Simulation summary

When gaseous GeMe2(NMe2) (name: (dimethylamido)dimethylgermanium) is calculated with G0W0@ωB97X-D3(BJ)//ωB97X-D3(BJ) (remark: not checked against measurements), the binding energy of occupied level 19, counted from the highest, with levels of like energy grouped is 27.4 eV.

When S on O's site next to interstitial H in monoclinic HfO2 in P21/c (in its lowest form at each charge) is calculated with DFT-HSE06 (remark: not checked against measurements), the minimum eigenvalue of the elastic dipole tensor P(q = -1), electron chemical potential at the VBM (positive for a defect that expands the host) is -0.3 eV, the second-largest principal value of the elastic dipole tensor Pij at q = -1 with the Fermi level at the valence band edge (positive sign for expansion) is 11.0 eV and the maximum principal elastic dipole, charge -1, EF − E_VBM = 0 (positive for expansion) is 21.7 eV.

We ran DFT-r2SCAN on one excess Ir atom in amorphous Si-rich silicon nitride (SiN) hydrogenated to 13 at.% H (charge state 0, averaged over cells) (remark: the glass is a bond-switching model) and found that its net spin moment at the start of migration is 1 Bohr magnetons, its NN distance of Ir (initial state, IS, of the migration path) is 1.96 Å and its network deformation energy of the glass in the initial configuration of the diffusion hop is 4.61 eV.

We ran harmonic transition-state theory on optB88-vdW//rev-vdW-DF2 on the reaction CH2CHCH* + O* → CHCHCH* + OH* on Rh(100) (remark: the same calculation in rev-vdW-DF2 missed its lab check on barriers; a lower path, on which other bonds change too, may exist) and found that its log10 of the forward rate coefficient in s⁻¹ per surface site at 200 °C, for unit coverages of the reactants is -0.3, its log10 of the forward rate coefficient in s⁻¹ per surface site at 300 °C, for unit coverages of the reactants is 2.0, its log10 of the forward rate coefficient in s⁻¹ per surface site at 400 °C, for unit coverages of the reactants is 3.6 and its log10 of the backward rate constant in site⁻¹ s⁻¹ at 300 °C and unit coverages is -0.1.

We ran rev-vdW-DF2 on the band of the antisymmetric C-H stretch of CH3 bonded to C (4 modes per cell) at the reacting site after the step O-H* + Ru(EtCp)(dmpd) → O-Ru(dmpd)* + EtCpH (dmpd = 2,4-dimethylpentadienyl) on α-cristobalite SiO2(101) with 4.9 single silanols per nm² (1.6 nm² cell) (remark: not checked against measurements; the product may have lower forms) and found that its infrared intensity per cell for polarization perpendicular to the surface is 5.2 km/mol.

We ran PBEsol on r2SCAN geometries on Si diffusing by the vacancy mechanism in PtAl2 in No. 225 (occupying the Al lattice site, associated with a missing Al atom) (remark: not checked against measurements; activation energies built on it missed their lab check) and found that its activation energy for migration in three dimensions is 1.44 eV and its maximum saddle-point energy of the dopant-moving jumps, with the lowest dopant–vacancy pair as zero is 1.44 eV.

We ran DFT-r2SCAN on In2O3 in the Ia-3 structure with 2.08% substitution of O by Se (9.5×10²⁰ cm⁻³) (periodic neutral impurities, r2SCAN lattice of the undoped host, spin-orbit coupling neglected) (remark: not checked against measurements) and found that its electron–dopant scattering potential (rms matrix element × cell volume) for states 0.62 Å⁻¹ apart and 1.21 eV from the band edge is 22 eV Å³.

When a Ga atom (bonded to 4 O at 1.78 to 1.89 Å) (the lower in coupling of 2 such) in amorphous ternary oxide containing gallium and zinc in a mole ratio of 1 to 1 (defect-free, melt-quenched sample 4) is calculated with LAK on r2SCAN geometries (remark: such values missed their lab check; a learned potential made the glass), the ⁷¹Ga quadrupolar coupling constant C_Q is -18.6 MHz.

We ran DFT-r2SCAN on Sn_Si at the C-core Lomer edge dislocation in SiC in No. 216 (Burgers vector 1/2⟨110⟩, line along ⟨110⟩, glide plane (001), core structure: 5/7 ring, one defect per 12.3 Å of line) (remark: this method missed its lab check in Si; the crystal between the cell's cores is strongly sheared) and found that its Eb to the dislocation (q = 0, Eb > 0 attractive) is 1.99 eV.

We ran BEEF-vdW on rev-vdW-DF2 geometries on an ordered monolayer of the thiol C7H8S (R-SH → RS* + ½ H2, R = benzyl) on unmodified NiAl (110) surface (3.46 molecules/nm², 2 per cell) (remark: this kind of calculation missed its lab check; such changes were mostly too negative) and found that its Φ_coated − Φ_uncoated is -0.92 eV.

We ran rev-vdW-DF2//r2SCAN+rVV10 on the reaction H2 → H* + H* (dissociative adsorption) on pristine Ti(0001) surface (1.19 nm² supercell) (remark: not checked against measurements; its electronic state is in doubt; r2SCAN+rVV10's magnetism here may be an artefact) and found that its E_rxn (product vs. separated reactants) is -2.03 eV and its ΔE_rxn from the separated reactants to the product, at the most favourable site found is -2.18 eV.

When an Y vacancy defect in cubic Y2O3 (yttrium site having 6 oxygen neighbours, mean distance 2.28 Å, excess of spin-up over spin-down worth 2 μB at charge +1 and 1 μB at charge 0) is calculated with DFT-r2SCAN, the configuration coordinate displacement ΔQ for the +1/0 transition is 1.19 amu^½ Å and the ΔR_max between charge states +1 and 0 is 0.05 Å.

We ran B3LYP-D4/C-PCM on the aqueous cleavage of the Ge-H bond of Ge(SiH3)3-H (a cluster model of SiGe) by NH2O⁻ (3 further explicit waters, etchant at 1 mol/L, associative path) (remark: this method missed its lab check; ωB97M-V's barriers for Ge and SiGe are far above those from measured etch rates) and found that its free energy difference at 25 °C between the two points that fix the ωB97M-V barrier (upper minus lower) is 129.4 kJ/mol.

We ran r2SCAN+rVV10 on the band of the Mo-O stretch of O bonded to Mo (one mode per cell) at the reacting site after the step O-H* + O-MoO2Cl* → (O)2MoO2* + HCl (earlier: MoO2Cl2 binds at O-H and loses Cl as HCl) on Si(100)-(2×1), with one OH and one H on each dimer, and every OH on the same side of the row (1.2 nm² cell) (remark: not checked against measurements; the product may have lower forms) and found that its infrared intensity per cell for polarization perpendicular to the surface is 90 km/mol.

We ran PBEsol ΔSCF on HSE06 geometries on an O atom (bonded to 3 Hf at 1.97 to 2.27 Å; 3.6 Å into the amorphous HfO2 from the SiO2/HfO2 interface nearest the channel's lower face) in a stack of HfO2/SiO2 on s-Si0.5Ge0.5(001) (pseudomorphic to Si) (remark: atoms' shifts narrowly missed their lab check; one small model of the interface; the alloy is an ordered stand-in; a final state kept from drawing electrons into an empty level; includes this model's interface dipole) and found that its O 1s binding energy minus its mean inside the amorphous SiO2 on the top side of the channel is -1.34 eV, its initial-state contribution to the O 1s core-level shift relative to the mean line position inside the amorphous SiO2 on the upper face of the channel is 0.00 eV and its core-hole relaxation part of the O 1s chemical shift with respect to the interior average of the amorphous SiO2 on the channel's upper surface is -1.34 eV.

When a free-standing (100) slab, 1.47 nm thick, of Cu3Al in No. 59 (with a the shorter of a and b, 7 atomic layers, 300 K, current flowing along [010]) is calculated with DFT-r2SCAN (remark: not checked against measurements), the ballistic conductance per unit width is 17.1 G₀/nm, the ballistic conductance per unit cross-sectional area is 0.904 ×10¹⁵ S/m², the bulk-normalized ballistic conductance per area is 0.960 and the conductivity ratio σ/σ_bulk assuming equal, constant relaxation times is 0.854.

We ran r2SCAN+rVV10 on rescaled r2SCAN geometries on interstitial Br in WC in P-6m2 (most stable site, Br taken from Br2 gas) (remark: not checked against measurements; the small cell strains the interstitial, raising its energy) and found that its heat of solution without zero-point correction is 10.68 eV and its solution energy E_sol with r²SCAN ZPE is 10.73 eV.

When substitutional Li on the Ga site neighboring substitutional Li on the Ga site in monoclinic Ga2O3 (charge -1, spin 1/2, on the Ga site with 4 O at a mean 1.84 Å and the Ga site with 4 O at a mean 1.84 Å, about C2 symmetry, nucleus: Li with 4 O at 1.87 to 2.10 Å, part of the defect, 1.91 Å from the atom with the most spin, mean of 2 alike) is calculated with DD-PBE0 on HSE06 geometries, the a_iso(⁷Li) is -2.27 MHz, the dipolar HFCC A_dip of ⁷Li (A∥ = A_iso + 2A_dip) is 1.98 MHz and the N↑ − N↓ in the atom's Voronoi cell is -0.002 electrons.

We ran r2SCAN on HSE06 geometries on substitutional C on the O site neighboring substitutional Nb on the Zr site in baddeleyite (ZrO2) (charge -2, spin 1/2, on the O site with 4 Zr at a mean 2.21 Å, about C1 symmetry, nucleus: O with 3 Zr at 2.13 to 2.17 Å and 1 Nb at 2.33 Å, 2.33 Å from the atom with the most spin) and found that its ¹⁷O quadrupolar coupling constant CQ is -0.72 MHz and its N↑ − N↓ in the atom's Voronoi cell is 0.014 electrons.

When an O atom (bonded to 3 In and 1 Ga; 3.69 Å from the defect) at an O vacancy (charge +2; the missing O was bonded to 1 In, 2 Ga and 1 Zn; nearest metals In at 2.4 Å, Ga at 2.5 Å, Zn at 2.7 Å, Ga at 2.8 Å and Zn at 3.2 Å) in amorphous multicomponent oxide with In, Ga and Zn cations in a mole ratio of 1:4:1 is calculated with DFT-r2SCAN (remark: not checked against measurements; a learned potential made the glass; includes a lasting rearrangement of the glass; without the cell's charged background, about 0.2 eV higher per unit of positive charge; with the core hole its sign may differ), the initial-state contribution to the O 1s binding energy shift from the average over O atoms in the defect-free film is -0.22 eV and the initial-state oxygen 1s core-electron binding energy minus that of the same atom without the defect is -0.19 eV.

When a bilayer of GaSe-type GaInSe2 (Se-Ga-In-Se from the bottom) on GaSe-type GaInSe2 (Se-In-Ga-Se from the bottom) in AbbA CbbC stacking (sites labeled bottom to top, uppercase for anions and lowercase for cations) is calculated with r2SCAN+rVV10 (remark: not checked against measurements; rough, as the fitted sliding curve is poor), the interlayer shear mode of rigid layers is 13.8 1/cm.

When an O atom (bonded to 2 Ga and 1 Zn at 1.85 to 1.94 Å) in amorphous multicomponent oxide with In, Ga and Zn cations in a mole ratio of 1:3:2 (defect-free, melt-quenched sample 8) is calculated with r2SCAN with semicore states (remark: such values missed their lab check; a learned potential made the glass), the ¹⁷O C_Q is 2.85 MHz.

When C on N's site next to Zr on Al's site in wurtzite AlN in P63mc (charge 0, atom: Zr with 1 C at 2.04 Å and 4 N at 2.07 to 2.92 Å, part of the defect) is calculated with r2SCAN ΔSCF (remark: such values missed their lab check, which had only other elements), the Zr 3d XPS chemical shift vs. Zr on the Al site (q = +1) is -1.44 eV, the Zr 3d BE shift due to initial-state effects, relative to the Zr-on-Al defect at q = +1 is -1.30 eV and the final-state contribution to the Zr 3d core-level shift relative to Zr on the Al site in charge state +1 is -0.14 eV.

We ran r2SCAN+rVV10 on the reaction Al-N + H2 → Al-H + H-N of one molecule with one Al-N bond in amorphous Al3O3N (at one 1.97 Å bond picked as typical, with the attacked Al bonded to 3 O and 2 N, and the leaving N to 4 Al at angles of 88°, 98° and 124° to the bond, in the product) (remark: a learned potential made the glass; other bonds change too) and found that its Bader charge on the attacked Al atom is 2.41 e, its leaving N Bader charge is -1.98 e, its Bader charge q of the attacking H from the incoming molecule is -0.78 e and its AIM charge on the hydrogen atom being transferred is 0.34 e.

We ran r2SCAN ΔSCF on r2SCAN+rVV10 geometries on an N atom (in C6H18N3Sn; bonded to 2 C and Sn; one of 2 alike) of reacted Sn(NMe2)4 (split into C6H18N3Sn (on Ge and Si) and C2H6N (on Si)) on clean p(2×2)-reconstructed Si0.5Ge0.5(100) surface with asymmetric dimers (surface coverage 0.82 nm⁻²) (remark: its lab check passed, but had no case like this; one random arrangement of the alloy; other products may be lower) and found that its N 1s core ionization energy (relative to the vacuum level of the surface with no adsorbate, calibrated using one experimental peak) is 403.13 eV.

We ran r2SCAN+rVV10 on a single lead atom on the (100) face of aluminum (remark: this method missed its lab check on metal adatoms) and found that its Ead, free-atom reference (negative for exothermic adsorption) is -3.575 eV.

When interstitial oxygen close to the interface between Al2SiO5 and GaN(0001) (depth 1.3 Å in a-Al2SiO5 from interface 2 (N-face GaN (000-1) against Al2SiO5), coordinated by 2 Al and 1 Si at q = +2, by 3 Al at q = -2) is calculated with HISS (remark: one site in one model; includes a wider rearrangement of the stack; the defect moves or rebonds away from this site; its depth differs with its charge; the same calculation in HSE06 missed its lab check), the U_eff (q = -1) is -2.27 eV.

When intergranular diffusion of oxygen along the Σ5(310)[001] symmetrical tilt boundary of bcc tantalum is calculated with RPBE (remark: the same calculation in r2SCAN missed its lab check), the oxygen interstitial migration energy in the [001] direction is 1.01 eV and the oxygen interstitial migration energy in the [1-30] direction is 1.01 eV.

We ran ωB97M-V/SMD//B3LYP-D4 on the reaction intermediate for cleavage of the Al–N bond in AlCl2(H2O)-NH2 (AlN cluster model) by HBr in aqueous solution (3 further explicit waters, etchant at 1 mol/L, its parts already together, a path on which the metal first binds the new group; at this point: with the bond whole and a new group other than water on the metal) and found that its Al-N Wiberg bond order (bond to the leaving group) is 0.38, its IAO atomic charge at the Al centre is 1.07 e, its q_IAO(leaving N) is -0.80 e and its Wiberg bond order (WBO) of the new aluminum–bromine bond is 0.52.

When wurtzite AlN with 16.7% Ca and 16.7% Zr on the cation sublattice ((0001) thin film, +3% epitaxial strain, one Al32Ca8Zr8N48 SQS supercell, lowest unconstrained path found for ferroelectric switching of 48 f.u.) is calculated with r2SCAN+rVV10 (remark: not checked against measurements), the ferroelectric switching energy barrier is 34.3 meV per formula unit.

When substitutional Mn on the Ga site neighboring substitutional Sn on the Ga site in α-GaN (spin state with total moment 3 μB for defect charge +2 and 4 μB for defect charge +1) is calculated with HISS + one-dimensional multiphonon theory with HSE06 coupling (remark: the pair isn't bound at some charges; such values missed their lab check badly, and real capture can be far faster), the hole capture cross-section σp at room temperature via direct multiphonon emission, defect charge q = +1 before capture is 1.1e-16 cm².

When the H-decorated V_N near the interface between Si3N4 and the polar GaN surfaces (a-Si3N4/GaN(0001) Ga-face, interface 1, 5.1 Å into the a-Si3N4) is calculated with DFT-r2SCAN (remark: one site in one model; the passivant doesn't stay bonded at the defect; its rebonding leaves an atom further out short of a bond; its depth differs with its charge; this method missed its lab check), the length of the N-H bond, charge +2 is 1.021 Å, the harmonic ν(N-H) at charge state +2 is 3365 1/cm, the anharmonically corrected N-H stretching frequency, q = +2 is 3170 1/cm, the N-D stretch frequency in the harmonic approximation, charge state +2 is 2459 1/cm and the anharmonic N-deuterium stretching vibrational frequency in the +2 charge state is 2355 1/cm.